Simulation summary

crystal & system & method & remark & isotropic ²⁹Si hyperfine coupling a [MHz] & axial ²⁹Si hyperfine coupling b (A∥ = a + 2b) [MHz] \\
\hline
Si (silicon) & (As$_\text{Si}$–Zn$_\text{Si}$) defect complex, charge +1, spin 1, about C3v symmetry, nucleus: Si with 4 Si at 2.36 to 2.37 Å, 5.94 Å from the atom with the most spin, mean of 6 alike & r2SCAN on HSE06 geometries & the ground state is unsure; probably depends on the cell's size; the isotropic part lacks core polarization & -5.36 & -2.06 \\